First-principles data

Formula & Case & Theory & Remark & ¹¹⁵In quadrupole coupling C_Q (eQV_zz/h) [MHz] & EFG asymmetry parameter η \\
\hline
amorphous InGaZnO4 (cooled at 3 K/ps) & In atom (bonded to 5 O; 3.79 Å from the defect) at interstitial H (charge +1; as a hydroxyl; nearest metals Zn at 2.5 Å, Zn at 2.6 Å, In at 2.7 Å, Zn at 2.9 Å and Zn at 3.0 Å) & DFT-r2SCAN & such values missed their lab check, which had only other elements; a learned potential made the glass & -147 & 0.74 \\